formula, case, theory, remark, result
clean alpha-Al2O3 (0001), "ordered monolayer of the phosphonic acid C2H7O3P (R-PO(OH)2 → RPO3H* + H*, R = ethyl, H* on a surface anion), grafting density 2.56 molecules/nm², 1 per simulation cell", rev-vdW-DF2, "not checked against measurements; protons moved, so the layer isn't quite the equation's product; includes a rearrangement of the surface", energy change per molecule on reaction of the gas with the uncoated surface (negative if energy is released) -4.54 eV; reaction energy per unit area relative to the uncoated surface and gas-phase molecules (negative = favorable) -11.6 eV/nm²
"W_Cu in CuAl2(001) (θ phase, Al-terminated, site depth 1.0 Å)", -, r2SCAN+rVV10 on rescaled rev-vdW-DF2 geometries, the same calculation in rev-vdW-DF2 missed its lab check on pure metals, "substitution energy of W for Cu relative to bulk W and bulk Cu 1.45 eV; E_seg (vs. equivalent site 3.5 Å deep, negative when this site is preferred) -0.75 eV"
"(Zn, Ta)-codoped AlN in the rocksalt structure (16.7% and 8.33% of cation sites, respectively)", "zero pressure, one Al36Zn8Ta4N48 SQS", HSE06 on r2SCAN+rVV10 geometries, not checked against measurements, "valence band offset relative to the wurtzite phase (anion-aligned) 0.11 eV; conduction band edge position relative to the wurtzite conduction band edge, aligned at the anions -0.58 eV"
amorphous Ta2O5 with 4.7 OH per nm², "reaction Ru(tmm)(CO)3 → Ru(tmm)(CO)2* + CO (Ru(tmm)(CO)3 = tricarbonyl(trimethylenemethane)ruthenium) at a full inhibitor layer of trimethoxy(propyl)silane (bound by Si(nPr)(OMe)3 + H* → SiC5H13O2* + CH4O; 1.6 per nm²), less one molecule per cell,, 1.27 nm² cell", ωB97M-V//r2SCAN+rVV10, not checked against measurements; one patch of a glass that a learned potential made; the slab has a lower form, energy change of reaction from isolated reactants to adsorbed products 0.26 eV; ΔE_r for non-interacting reactants going to non-interacting products 0.49 eV
second transition state in the aqueous cleavage of the Si-C bond of Si(OH)F2-CH2SiH3 (a cluster model of SiC or SiCO) by HF, "3 further explicit waters, etchant at 1 mol/L, associative path; at this point: Si-C breaks and H transfer", B3LYP-D4/C-PCM, -, length of the Si–C bond to the leaving group 2.025 Å; unsigned wavenumber of the imaginary mode 1228 cm⁻¹
a-SiO2 (4.1 OH/nm²), "reaction O-H* + Ru(tmm)(CO)3 → O-Ru(CO)3(tmm·H)* (Ru(tmm)(CO)3 = tricarbonyl(trimethylenemethane)ruthenium) at a full inhibitor layer of trimethoxy(propyl)silane (bound by Si(nPr)(OMe)3 + H* → SiC5H13O2* + CH4O; 2.8 per nm²), less one molecule per cell,, 1.45 nm² supercell", optB88-vdW//r2SCAN+rVV10, not checked against measurements; an unconfirmed saddle; one patch of a glass that a learned potential made; the slab has a lower form, "saddle-point energy relative to the isolated reactants 0.43 eV; activation energy from the adsorbed state 1.52 eV; change in transition-state energy on inhibition, inhibited minus uninhibited, most favourable site on each surface 0.53 eV"
low-density non-crystalline InGaZnO4 (mass density 4.75 g/cm³), "O atom (bonded to 2 In and 1 Ga; 2.97 Å from the defect) at interstitial H (charge -1; as a hydroxyl; nearest metals Ga at 2.3 Å, Zn at 2.4 Å, In at 2.6 Å, Zn at 2.9 Å and In at 3.0 Å)", LAK on r2SCAN geometries, "such values missed their lab check; a learned potential made the glass; metals trap two of the electrons, and in HSE06 such forms are almost never as stable as charge +1", NQCC C_Q for ¹⁷O 5.70 MHz
"(100) crystal plane of beta-phase ZrF4, as a surface", "reaction Zr(CH3)3* + F* → Zr vacancy + ZrF(CH3)3(g) at a top Zr atom (originally bonded to 6 F), 1.54 nm² surface cell", HSE06-D3(BJ)//r2SCAN+rVV10, not checked against measurements, energy required for desorption of the etch product 2.46 eV
transition state for the gas-phase ligand-exchange reaction SnCl4 + SiH2Cl2 → SnHCl3 + SiHCl3, on the singlet potential energy surface, ωB97X-D3(BJ), -, r_Sn–Cl (breaking bond) 2.49 Å; Mayer bond order (MBO) of the Sn–Cl bond being broken 0.57; r_Si–H (breaking bond) 1.64 Å; Mayer bond order (MBO) of the Si–H bond being broken 0.50; distance between the Sn and H atoms of the bond being made 1.87 Å; MBO(Sn···H) for the bond being formed 0.44
a-HfO2 (6.7 OH/nm²), "reaction [C6H6N]* + Hf(MeCp)2Me2 → Me* + [C6H6N]Hf(MeCp)2Me (Hf(MeCp)2Me2 = dimethylbis(methylcyclopentadienyl)hafnium) at a full inhibitor layer of aniline (bound by aniline + OH* → C6H6N* + H2O; 4.2 per nm²), lateral cell area 1.19 nm², under 10 Pa of gas", transition-state theory on rev-vdW-DF2//r2SCAN+rVV10, "not checked against measurements; a higher saddle may lie on the way; crowded by its periodic images; from a constrained structure, not a true saddle; one patch of a glass that a learned potential made; with estimated vibrations", "log₁₀ of the net reaction rate per surface site (s⁻¹) at 150 °C, side reactions ignored -24.6; log₁₀ of the net reaction rate per surface site (s⁻¹) at 250 °C, side reactions ignored -20.5; log₁₀ of the net reaction rate per surface site (s⁻¹) at 350 °C, side reactions ignored -17.7"
decomposition of surface-bound SiH3SiH2 to surface-bound SiH3 and SiH2 on silicon-terminated NiSi2(111), -, optB88-vdW//rev-vdW-DF2, not checked against measurements, energy of reaction with all species adsorbed separately -0.17 eV
"(Mg, Si)-codoped GaN in the rocksalt structure (8.33% and 8.33% of cation sites, respectively)", "zero pressure, one Ga40Mg4Si4N48 SQS", HSE06 on r2SCAN+rVV10 geometries, the same calculation in r2SCAN+rVV10 missed its lab check, energy referenced to the wurtzite polymorph 817.6 meV per formula unit
SeBr2 + Br⁻ channel of DEA to gaseous SeBr3, -, PBE0-D3(BJ)//ωB97X-D3(BJ), not checked against measurements, thermochemical reaction threshold ΔE(0 K) -2.33 eV
aqueous cleavage of the Si-O bond of Si(CH3)2-O in the ring Si(CH3)2O(SiH2O)2 (a cluster model of a low-k organosilicate) by water (helped by H3PO4), "adduct-free direct pathway, 1 M etchant, 3 added explicit waters", ωB97M-V/SMD//B3LYP-D4, this method missed its lab check, ΔG‡ at 25 °C (maximum rise in G from the reactants or any prior minimum) 93.2 kJ mol⁻¹; log10 of the per-bond transition state theory rate in s⁻¹ at 25 °C in 1 M etchant -3.5; per-bond log_10(k_TST/L mol⁻¹ s⁻¹) at 25 °C in the dilute limit -3.5
clean (111) facet of Cu, "tetrakis(dimethylamido)zirconium adsorbed on a full inhibitor layer of acetic acid (bound by AcOH → C2H3O2* + ½ H2; 6.7 per nm²), less one molecule per cell,, lateral cell area 1.48 nm², under 10 Pa of gas", transition-state theory on r2SCAN+rVV10, not checked against measurements; with estimated vibrations, "log10(equilibrium coverage) of the molecularly adsorbed species at 250 °C, as a fraction of sites and with reactions neglected -7.2"
H-covered Ge(111) with one adatom bound to each topmost Ge, "etch step (*Ge)3GeF + HF(g) + HF(g) → (*Ge)2GeF2 + *GeH + HF(g) (HF breaking the Ge-Ge back bond, with a second HF as the proton's relay), 1.25 nm² surface cell", HSE06-D3(BJ)//r2SCAN+rVV10 with a ωB97M-V cluster correction, not checked against measurements, "energy of co-adsorption of both molecules prior to reaction (exothermic negative) -0.84 eV; ΣE(isolated products) − ΣE(isolated reactants) 0.33 eV; reaction energy ΔE_r (free reactants to adsorbed products, desorption excluded) -0.03 eV; E_des of the gaseous product 0.36 eV"